Computed values

Q: What does transition-state theory on optB88-vdW//r²SCAN+rVV10 (no better than guessing on published processes) give for the initial uptake of dichlorobis(cyclopentadienyl)hafnium after the inhibitor acetic acid (100 Pa; a full layer wherever it stays) on bare Cu(111) surface relative to amorphous SiO$_{2}$ with 4.1 OH nm⁻² (precursor at 10 Pa) (remark: r2SCAN+rVV10 missed its lab check on sticking probabilities; first steps on ideal surfaces, not a film's selectivity; one patch of a glass that a learned potential made; the limits are for a further step that takes 1 s or no time; the reference surface relaxed to a lower form; the slab has a lower form; this approach missed its lab check on selectivity; uptake on Cu(111) is rough; uptake on SiO2 is rough)?
A: The lower estimate of log10 of the relative uptake rate, Cu(111) vs. SiO$_{2}$, at T = 150 °C is -2.3 and the upper bound for the uptake rate on Cu(111) relative to that on SiO$_{2}$, as log10, at 150 °C is 14.5.